| formula | symmetry | theory | result |
|---|---|---|---|
| BaPb3S4 | Pm-3m | r²SCAN+rVV10 | formation energy -1.10 eV atom⁻¹ |
| tetragonal magnesium cadmium telluride MgCdTe₂ | P-4m2, No. 115 | r²SCAN+rVV10 | shear modulus 13 GPa; modulus of elasticity in tension 36 GPa |